At the SevenNet-l3i5 (machine-learned potential) level, FeAgNi (I4mm) (on the lattice of FeRhNi) (remark: doubtful: it relaxed to a cell whose proportions differ from the given one's by over 8%; without LO-TO splitting) shows a highest phonon wavenumber at q = 0 (without LO–TO splitting) of 302 cm⁻¹.
According to r²SCAN+D3(BJ), KRbAgRhF6 (F-43m, #216) (remark: doubtful) has a hole effective mass (harmonic mean over directions) of 5.661 m0.
According to mBEEF, ordered K0.5Na0.5ZnP (P4mm, #99) has an atomic volume of 21.6 Å³ per atom.
According to PBEsol0, Sn2Pb3Se2Te3 (R3m, #160) has an atomic volume of 30.3 Å³ per atom.
According to DD-RSH-CAM, LaYCu2O4 (P-6m2, #187) ((2,2) superlattice) has a computed bandgap of 4.80 eV.
According to DFT-HSE06, ordered FrMnBr0.5Cl2.5 (Amm2, #38) (+2.4% [100] uniaxial strain, lateral dimensions fixed) (remark: not the ground state) has a lowest q = 0 optical phonon frequency ν_opt (minus sign if imaginary) of 13.93 cm⁻¹.
At the DFT-r2SCAN level, Li2InGaSe4 (I-4) shows a cell length a of 5.930 Å, a c lattice constant of 11.29 Å, a mass per unit volume of 4.301 g/cm^3, an average distance from each atom to its closest neighbor of 2.472 Å, a d_min(Li–first shell) of 2.535 Å and a distance from lithium to the furthest atom in its first coordination sphere of 2.570 Å.
At the OFR2 level, In4AsP3 (Pm-3m) (+2% uniaxial strain along [110]) shows an atomic volume of 21.2 Å³ per atom.
At the DFT-HSE06 level, Sc3Co2Ga (P4/mmm) (-3.6% uniaxial strain along [001]) shows a magnetic moment of 0.26 Bohr magnetons per atom.
At the HISS level, MoCo (Pmma, #51) shows an atomic volume of 12.3 Å³ per atom.
At the PET-MAD-S 1.6 (machine-learned potential) level, Mg4CuGa (I422, #97) (-1.5% (100) biaxial strain) shows a lowest q = 0 optical phonon frequency ν_opt (minus sign if imaginary) of 120.5 cm⁻¹.
According to HSEsol+SOC, WP2 (Cmc21) has a density of states within about 0.2 eV of the Fermi energy of 0.137 states/eV per atom.
According to MACE-MPA-0 (machine-learned potential), GaSbO3 (R3m) has a lowest q = 0 optical phonon frequency ν_opt (minus sign if imaginary) of 166.9 cm⁻¹.
According to DFT-HSE06, InMg (P4/mmm, #123) (remark: without LO-TO splitting) has a highest phonon wavenumber at q = 0 (without LO–TO splitting) of 197 cm⁻¹.
At the r²SCAN+D3(BJ) level, CaAgI2Br (C2, #5) shows a CBM effective mass of 0.33 m0.
According to SevenNet-l3i5 (machine-learned potential), MnPt4 (I4/m) (remark: not the ground state) has an E_f of -0.26 eV per atom.